Relaxed structures from a DFT study of one Mn atom on free-standing pristine monolayer 1H-WSe2, at 4% biaxial tension

They can include metastable forms and reference structures, such as a clean host or a free molecule. Learned potentials proposed many of the starting structures, and made any amorphous part.

A slab (MnSe54W27, net moment 3 μB), relaxed in r2SCAN+rVV10:
82
Lattice="15.4402 8.9144 0 -15.4402 8.9144 0 0 0 17" pbc="T T F"
Se -6.87 3.966 6.035
Se -3.444 3.968 6.041
Se 3.441 3.969 6.041
Se 6.868 3.966 6.034
Se -8.588 6.938 6.035
Se -5.155 6.937 6.035
Se -1.724 6.929 6.042
Se 1.722 6.929 6.041
Se 5.152 6.937 6.034
Se 8.585 6.938 6.034
Se -10.295 9.913 6.041
Se -6.864 9.907 6.029
Se -3.434 9.904 6.029
Se -0.001 9.895 6.035
Se 3.431 9.904 6.029
Se 6.861 9.907 6.029
Se 10.292 9.913 6.041
Se -5.146 12.876 6.029
Se -1.716 12.869 6.035
Se 1.714 12.869 6.035
Se 5.144 12.876 6.029
Se -3.425 15.844 6.041
Se -0.001 15.835 6.041
Se 3.423 15.844 6.041
Se -1.713 0.993 6.09
Se 1.71 0.993 6.09
Se -0.001 3.957 6.09
W -5.148 10.895 7.648
W 5.146 10.895 7.648
W -3.461 2.008 7.672
W -0.001 1.981 7.716
W 3.459 2.008 7.672
W -5.159 4.959 7.659
W -1.755 4.963 7.672
W 1.752 4.964 7.671
W 5.157 4.959 7.659
W 8.584 4.954 7.651
W -10.3 7.927 7.658
W -6.869 7.929 7.651
W -3.44 7.931 7.654
W -0.001 7.918 7.658
W 3.437 7.93 7.654
W 6.866 7.929 7.651
W 10.298 7.927 7.658
W -8.57 10.898 7.654
W -1.719 10.888 7.651
W 1.716 10.888 7.651
W 8.568 10.898 7.654
W -3.434 13.857 7.654
W -0.001 13.854 7.659
W 3.432 13.857 7.654
W 6.854 13.869 7.651
W -1.707 16.8 7.672
W 1.705 16.8 7.672
Se -3.464 3.98 9.296
Se -0.001 4.029 9.292
Se 3.462 3.98 9.296
Se -8.582 6.935 9.271
Se -5.159 6.944 9.273
Se 5.157 6.944 9.273
Se 8.579 6.935 9.27
Se -1.73 6.952 9.279
Se 1.728 6.952 9.279
Se -13.668 9.871 9.292
Se -10.271 9.907 9.279
Se -6.859 9.907 9.271
Se -3.436 9.908 9.271
Se -0.001 9.902 9.271
Se 3.434 9.908 9.271
Se 6.856 9.907 9.271
Se 10.269 9.907 9.279
Se 13.665 9.871 9.292
Se -8.564 12.88 9.273
Se -5.149 12.871 9.271
Se -1.721 12.861 9.273
Se 1.718 12.861 9.273
Se 5.146 12.871 9.271
Se 8.562 12.88 9.273
Se -3.442 15.827 9.279
Se -0.001 15.811 9.296
Se 3.439 15.827 9.28
Mn -0.001 1.981 10.971

A slab (MnSe54W27, net moment 1 μB), relaxed in r2SCAN+rVV10:
82
Lattice="15.4402 8.9144 0 -15.4402 8.9144 0 0 0 17" pbc="T T F"
Se 3.466 3.997 6.633
Se 0.019 4.063 6.607
Se 1.724 6.998 6.619
Se 5.144 6.966 6.617
Se -10.229 9.904 6.645
Se -6.829 9.881 6.634
Se 6.847 9.925 6.637
Se 3.419 9.952 6.636
Se -8.557 12.878 6.622
Se -3.406 3.89 6.749
Se -6.84 3.967 6.677
Se -11.991 6.946 6.687
Se -8.554 6.929 6.652
Se -5.116 6.908 6.666
Se -1.71 6.916 6.687
Se 8.56 6.936 6.666
Se 11.945 6.915 6.724
Se -13.58 9.909 6.685
Se -3.41 9.897 6.655
Se -0.004 9.936 6.661
Se 10.298 9.892 6.742
Se -5.151 12.857 6.661
Se -1.715 12.908 6.713
Se 1.689 12.933 6.697
Se 5.142 12.907 6.665
Se -0.061 15.942 6.919
Se -1.642 0.973 7.085
W 1.746 5.037 8.247
W 5.177 4.986 8.24
W 3.434 7.963 8.247
W 0.337 2.185 8.306
W -1.679 4.945 8.328
W -8.565 4.962 8.283
W -5.125 4.952 8.316
W -10.247 7.924 8.289
W -6.838 7.913 8.273
W -3.423 7.928 8.288
W 6.829 7.942 8.259
W 10.224 7.879 8.349
W 0.019 7.95 8.273
W -11.897 10.936 8.277
W -8.526 10.899 8.254
W -5.139 10.866 8.27
W -1.722 10.896 8.297
W 1.717 10.922 8.283
W 5.137 10.913 8.264
W 8.525 10.895 8.294
W -3.489 13.833 8.33
W -6.882 13.851 8.27
W 3.44 13.89 8.31
W -13.569 7.967 8.41
W -0.012 13.854 8.367
W 11.895 10.892 8.46
W 13.448 7.763 8.574
Mn -0.213 0.257 9.641
Se -6.871 3.969 9.914
Se 3.482 4.04 9.865
Se 6.858 3.962 9.881
Se 0.096 4.075 9.943
Se -8.538 6.934 9.906
Se -5.133 6.943 9.915
Se 8.476 6.903 9.912
Se -1.693 6.958 9.907
Se 1.745 6.991 9.887
Se 5.131 6.955 9.872
Se -10.194 9.923 9.893
Se -6.841 9.889 9.891
Se -3.431 9.896 9.911
Se 0.008 9.915 9.904
Se 3.432 9.923 9.887
Se 6.809 9.908 9.898
Se -5.207 12.812 9.909
Se -1.751 12.839 9.948
Se 1.739 12.863 9.939
Se 5.163 12.877 9.903
Se -3.429 4.002 9.984
Se -11.897 6.918 9.972
Se 10.111 9.877 9.976
Se -13.446 10.012 10.061
Se -3.683 15.67 10.082
Se 0.014 15.735 10.1
Se 13.143 9.727 10.394

A slab (MnSe54W27, net moment 1 μB), relaxed in r2SCAN+rVV10:
82
Lattice="15.4402 8.9144 0 -15.4402 8.9144 0 0 0 17" pbc="T T F"
Se -0.001 4.16 6.789
Se -11.839 6.835 6.789
Se 11.837 6.835 6.789
Se -1.741 1.005 6.915
Se 1.738 1.004 6.915
Se -6.837 3.947 6.88
Se 6.835 3.947 6.88
Se -3.425 3.982 6.88
Se 3.422 3.982 6.88
Se -8.523 6.911 6.876
Se -5.13 6.937 6.873
Se 5.128 6.937 6.873
Se 8.52 6.911 6.877
Se -1.726 6.994 6.876
Se 1.723 6.994 6.876
Se -10.281 9.888 6.88
Se -6.869 9.888 6.872
Se -3.444 9.919 6.872
Se -0.001 9.935 6.88
Se 3.442 9.919 6.872
Se 6.867 9.888 6.872
Se 10.279 9.888 6.88
Se -5.195 12.839 6.877
Se 5.193 12.839 6.876
Se -1.738 12.873 6.879
Se 1.735 12.873 6.879
Se -0.001 15.82 6.916
Mn -0.001 0 8.491
W -3.473 2.005 8.5
W 3.47 2.004 8.5
W -0.001 2.363 8.499
W -8.543 4.932 8.5
W 8.54 4.931 8.5
W -5.129 4.963 8.5
W -1.704 5.022 8.5
W 1.701 5.022 8.5
W 5.127 4.963 8.5
W -13.395 7.734 8.499
W 13.393 7.734 8.499
W -10.241 7.877 8.5
W -6.835 7.915 8.5
W 6.832 7.916 8.501
W 10.239 7.878 8.5
W -3.439 7.953 8.5
W -0.001 7.966 8.5
W 3.437 7.953 8.5
W -8.578 10.874 8.5
W -5.169 10.874 8.5
W -1.736 10.906 8.5
W 1.734 10.906 8.5
W 5.167 10.874 8.5
W 8.576 10.874 8.5
W -3.498 13.844 8.5
W -0.001 13.82 8.5
W 3.496 13.844 8.5
Se -1.739 1.003 10.08
Se 1.736 1.004 10.081
Se -6.837 3.947 10.12
Se 6.835 3.947 10.12
Se -3.424 3.981 10.121
Se 3.422 3.981 10.12
Se -8.523 6.911 10.124
Se -5.13 6.936 10.128
Se 5.128 6.937 10.128
Se 8.521 6.911 10.125
Se -1.725 6.993 10.124
Se 1.723 6.994 10.124
Se -10.282 9.888 10.12
Se -6.87 9.888 10.128
Se -3.444 9.919 10.128
Se -0.001 9.935 10.12
Se 3.441 9.919 10.128
Se 6.867 9.888 10.128
Se 10.28 9.888 10.121
Se -5.195 12.839 10.124
Se 5.193 12.839 10.124
Se -1.737 12.874 10.12
Se 1.735 12.874 10.12
Se -0.001 15.823 10.08
Se -0.001 4.159 10.211
Se -11.84 6.835 10.211
Se 11.838 6.835 10.211

A slab (MnSe54W27, net moment 5 μB), relaxed in r2SCAN+rVV10:
82
Lattice="15.4402 8.9144 0 -15.4402 8.9144 0 0 0 17" pbc="T T F"
Se -1.725 1.004 6.022
Se 1.723 1.002 6.02
Se -6.873 3.975 5.984
Se -3.444 3.975 5.986
Se -0.001 3.965 6
Se 3.441 3.976 5.987
Se 6.871 3.974 5.984
Se -12.014 6.944 5.996
Se -8.585 6.947 5.986
Se -5.153 6.945 5.981
Se -1.719 6.934 5.987
Se 1.717 6.934 5.985
Se 5.151 6.943 5.982
Se 8.582 6.947 5.987
Se 12.013 6.944 5.999
Se -10.285 9.92 5.988
Se -6.859 9.916 5.981
Se -3.432 9.908 5.981
Se 0 9.903 5.984
Se 3.43 9.908 5.981
Se 6.856 9.915 5.981
Se 10.282 9.921 5.986
Se -5.141 12.886 5.985
Se -1.716 12.873 5.986
Se 1.714 12.873 5.987
Se 5.139 12.887 5.986
Se 0 15.848 6.019
W -3.469 2.011 7.611
W 0 2.002 7.629
W 3.463 2.009 7.611
W -8.585 4.964 7.603
W -5.158 4.968 7.605
W -1.726 4.958 7.611
W 1.723 4.961 7.61
W 5.156 4.967 7.605
W 8.584 4.963 7.603
W -13.711 7.923 7.628
W -10.295 7.938 7.61
W -6.864 7.937 7.601
W -3.436 7.93 7.601
W 0 7.925 7.603
W 3.433 7.93 7.601
W 6.861 7.936 7.601
W 10.291 7.942 7.61
W 13.713 7.924 7.629
W -8.566 10.908 7.604
W -5.144 10.903 7.601
W -1.717 10.892 7.604
W 1.717 10.891 7.604
W 5.141 10.902 7.601
W 8.565 10.908 7.604
W -0.002 13.838 7.61
W -3.428 13.868 7.61
W 3.426 13.872 7.61
Se -1.745 1.014 9.235
Se 1.742 1.012 9.236
Se -6.875 3.976 9.223
Se -3.452 3.988 9.23
Se -0.001 3.99 9.235
Se 3.449 3.989 9.229
Se 6.872 3.975 9.223
Se -11.994 6.932 9.238
Se -8.577 6.944 9.222
Se -5.153 6.948 9.222
Se -1.721 6.943 9.222
Se 1.719 6.943 9.223
Se 5.151 6.947 9.222
Se 8.574 6.945 9.222
Se 11.992 6.932 9.235
Se -10.27 9.92 9.228
Se -6.856 9.915 9.222
Se -3.434 9.906 9.221
Se 0 9.901 9.222
Se 3.432 9.906 9.222
Se 6.853 9.914 9.222
Se 10.267 9.921 9.23
Se -5.146 12.88 9.223
Se -1.723 12.86 9.228
Se 1.72 12.86 9.227
Se 5.144 12.881 9.222
Se 0 15.825 9.236
Mn -0.004 0.012 11.019
